Computed values

optB88-vdW//rev-vdW-DF2 run on cyclo[C(CCH₂)CHCH(O)CHCH]* + O* → cyclo[C(CCH)CHCH(O)CHCH]* + OH* on Ru(101̄1) (remark: the same calculation in rev-vdW-DF2 missed its lab check) finished: activation barrier from the separately adsorbed reactants = 1.39 eV
r²SCAN+rVV10//rev-vdW-DF2 run on reaction Rh(cod)(Cp)* + O* → Rh(cyclo[CCHCHCHCH])(cod)* + OH* on Rh(111) precovered with 5.1 O per nm², 1.57 nm² cell, cod: 1,5-cyclooctadiene (remark: the same calculation in rev-vdW-DF2 missed its lab check on clean surfaces' barriers; the barrier may be too high, as the path starts above the reactants' lowest state; a lower path, on which other bonds change too, may exist; the slab's lower magnetic state isn't used) finished: activation barrier from the separately adsorbed reactants = 1.50 eV